Calculated properties

Within PBEsol on HSE06 geometries, Sb_Zn in zinc oxide (ZnO) (charge +2, spin 1/2, about C3v symmetry, nucleus: Zn with 4 O at 1.93 to 2.11 Å, 3.31 Å from the atom with the most spin, mean of 3 alike) (remark: this charge is never the stable one) is found to have an eQV_zz/h (⁶⁷Zn) of 25.4 MHz and a net spin within the atom's Voronoi cell of 0.004 electrons.